Simulation summary

- Sn3WO6 (space group C2/c, #15): r2SCAN+rVV10 elastic constant (C44) 14.7 GPa, elastic constant (C55) 8.3 GPa, elastic constant (C66) 31.5 GPa, elastic constant (C15) -0.5 GPa, elastic constant (C25) 2.8 GPa, elastic constant (C35) -3.0 GPa
- Pd6CuIn (space group P4/mmm, #123): r2SCAN elastic constant (C11) 196 GPa, elastic constant (C12) 153 GPa, elastic constant (C13) 158 GPa, elastic constant (C33) 193 GPa, elastic constant (C44) 69.9 GPa, elastic constant (C66) 63.0 GPa
- SmPd2Ge2 (space group I4/mmm, #139): r2SCAN elastic constant (C11) 182 GPa, elastic constant (C12) 67.2 GPa, elastic constant (C13) 106 GPa, elastic constant (C33) 185 GPa, elastic constant (C44) 51.9 GPa, elastic constant (C66) 32.1 GPa
- C4H4CdCl2N6 (space group C2/c): r2SCAN+rVV10 elastic constant (C44) 10.7 GPa, elastic constant (C55) 9.0 GPa, elastic constant (C66) 9.9 GPa, elastic constant (C15) 7.1 GPa, elastic constant (C25) 2.5 GPa, elastic constant (C35) 1.1 GPa